1. Li2HPO4 [Pmn21]: r²SCAN mean atomic volume 9.8 Å³ per atom